With DFT (r2SCAN), we obtain for RuZn15 [P-6m2] a Ru 4d partial density of states at the Fermi level per eV per Ru atom of 1.09 and a Zn 3d partial density of states at the Fermi level per eV per Zn atom of 0.008.
With DFT (r2SCAN), we obtain for intermetallic Sr3GaSn3 [C2/m] a Sr 4d partial density of states at the Fermi level per eV per Sr atom of 0.28, a Ga 4s partial density of states at the Fermi level per eV per Ga atom of 0.055, a Ga 4p partial density of states at the Fermi level per eV per Ga atom of 0.18, a Sn 5s partial density of states at the Fermi level per eV per Sn atom of 0.023 and a Sn 5p partial density of states at the Fermi level per eV per Sn atom of 0.20.
Calculations on intermetallic Pd9InSn2 [P4/mmm] with DFT (r2SCAN) yield a Pd 4d partial density of states at the Fermi level per eV per Pd atom of 0.54, an In 5s partial density of states at the Fermi level per eV per In atom of 0.21, an In 5p partial density of states at the Fermi level per eV per In atom of 0.19, a Sn 5s partial density of states at the Fermi level per eV per Sn atom of 0.14 and a Sn 5p partial density of states at the Fermi level per eV per Sn atom of 0.24.
With DFT (r2SCAN), we obtain for Pu2C3-type Yb2C3 an Yb 5d partial density of states at the Fermi level per eV per Yb atom of 0.41, an Yb 4f partial density of states at the Fermi level per eV per Yb atom of 0.54 and a C 2p partial density of states at the Fermi level per eV per C atom of 0.20.
Calculations on BaLaAu2Sb2 [P63/mmc] with r2SCAN+rVV10 yield a Ba 5d partial density of states at the Fermi level per eV per Ba atom of 0.33, a La 5d partial density of states at the Fermi level per eV per La atom of 0.87, a La 4f partial density of states at the Fermi level per eV per La atom of 0.052, an Au 5d partial density of states at the Fermi level per eV per Au atom of 0.089, a Sb 5s partial density of states at the Fermi level per eV per Sb atom of 0.004 and a Sb 5p partial density of states at the Fermi level per eV per Sb atom of 0.24.
Calculations on Sc3Rh5Pd2P2 [I4/mmm] with DFT (r2SCAN) yield a Sc 3d partial density of states at the Fermi level per eV per Sc atom of 0.48, a Rh 4d partial density of states at the Fermi level per eV per Rh atom of 0.51, a Pd 4d partial density of states at the Fermi level per eV per Pd atom of 0.15 and a P 3p partial density of states at the Fermi level per eV per P atom of 0.27.
With DFT (r2SCAN), we obtain for intermetallic SrMg4Ir2 [P42/mnm] a Sr 4d partial density of states at the Fermi level per eV per Sr atom of 0.27 and an Ir 5d partial density of states at the Fermi level per eV per Ir atom of 0.38.
Calculations on intermetallic NbPd6Au [P4/mmm] with DFT (r2SCAN) yield a Nb 4d partial density of states at the Fermi level per eV per Nb atom of 0.54, a Pd 4d partial density of states at the Fermi level per eV per Pd atom of 0.41 and an Au 5d partial density of states at the Fermi level per eV per Au atom of 0.24.